First-principles data

| Formula | Case | Method | Remark | Kinetic energy of the departing fragment along the normal (at 20.04 fs) [eV] | Kinetic energy of the departing fragment along the normal (at 41.04 fs) [eV] | Kinetic energy of the departing fragment along the normal (at 69.59 fs) [eV] | Kinetic energy of the departing fragment along the normal (at 119.34 fs) [eV] | Kinetic energy of the departing fragment along the normal (at 179.34 fs) [eV] | Kinetic energy of the departing fragment along the normal (at 248.34 fs) [eV] |
|---|---|---|---|---|---|---|---|---|---|
| initially bare amorphous HfO2, then modified (O replaced by 2 F: 7.5 per nm²) | recoil ejection of HfF from the surface, kick along the outward normal to the group HfF as a whole, which has 6 Hf-F bonds to the surface and whose Hf lies 1.82 Å below the highest atom, 1.19 nm² cell at 0 K, one trajectory after a recoil of 8.571 eV, the departing fragment being the kicked atoms with any ligands that hung on them, less any that have broken away | r2SCAN molecular dynamics | may be off, as the trajectory didn't conserve energy well; a learned potential made the glass | 7.02 | 4.17 | 1.67 | 0.85 | 0.73 | 0.35 |